First-principles data

1. SnGeO4 (space group P21/c), (001) surface, 7.6 Å film: DFT-PBEsol ionization energy 7.3 eV
2. Sn2PbGe3Si4 (space group Pm): DFT-PBE mass per unit volume 4.863 g/cm^3, mean nearest-neighbor separation 2.518 Å, cell parameter a 7.279 Å, b-axis length 4.232 Å, c-axis length 17.34 Å, interaxial angle β in the conventional cell 97.83 °
3. CdSnPbCl6 (space group P312): DFT (LDA) conduction-band effective mass 0.36 m₀
4. TiSiO4 (space group C2/m), (100) surface plane, 13.3 Å film: DFT-PBE (remark: doubtful: it includes the strain energy of another functional's geometry) specific surface energy 0.8 J/m²
5. A15 Nb3Sn (space group Pm-3n), neutral Sn vacancy, 32-atom cell: DFT-r2SCAN mean outward relaxation of the nearest neighbours around the defect -0.033 Å, maximum host-atom displacement 0.034 Å
6. MoCoSi (space group F-43m): DFT-PBE (remark: without LO-TO splitting) ω_max(Γ) 318 cm-1
7. α-WO3 (space group P4/nmm), point defect Ta_W, 1 in 8: PET-OMAD-S (machine-learned potential) ΔE_sub -0.9 eV
8. L10 NiCu, (110) surface plane, 10.5 Å film: DFT-PBEsol specific surface energy 2.3 J/m²
9. SnPbSeTe (space group P4/nmm): DFT-HSE06 computed E_gap 0.2 eV
10. PdSe (space group P6_3/mmc), (10-10) surface plane, 13.3 Å film: DFT (LDA) (remark: doubtful: it includes the strain energy of another functional's geometry) specific surface energy 0.8 J/m²
11. TiSnS2Se2 (space group C2/m), two-dimensional crystal, 2 layers: DFT-PBE work function φ 5.9 eV
12. Mn3CoB4 (space group Pm): DFT-PBEsol density of electronic states g(E) within roughly 0.4 eV on either side of the Fermi level 0.608 states/eV per atom, spin polarization near the Fermi level -17.20 %, maximum site-projected spin moment 1.660 μB, CoB–MnB mixing energy (Pnma endmembers as reference) 32.15 meV/atom